{"compound": "orthorhombic CaH4Pb (100)", "space_group": "Pmn21, orthorhombic", "system": "slab thickness = 7.2 Å", "method": "DFT (r2SCAN)", "surface energy γ [J/m2]": 0.28}
{"compound": "delta-GaSe", "space_group": "P63mc, hexagonal", "system": "Si incorporated on the Ga sublattice (site 1 of 4), doped with 4.17% silicon", "method": "rev-vdW-DF2", "lattice parameter along the a axis [Å]": 3.793, "lattice constant c [Å]": 31.93, "average distance from the impurity site to the 4 nearest atoms [Å]": 2.397, "volumetric strain based on volume per atom [%]": -0.382}
{"compound": "orthorhombic B2Fe (100)", "space_group": "Pnma, orthorhombic", "system": "slab thickness = 4.8 Å", "method": "DFT (r2SCAN)", "surface energy γ [J/m2]": 2.75}
{"compound": "orthorhombic AlIn3P3Sb", "space_group": "Amm2, orthorhombic", "method": "DFT (r2SCAN)", "lattice parameter along the a axis [Å]": 4.229, "b-axis length [Å]": 8.402, "lattice constant c [Å]": 11.94, "density [g/cm3]": 4.587, "nearest-neighbor distance averaged over all atoms [Å]": 2.498, "average distance from P to its 4 nearest neighbors [Å]": 2.546}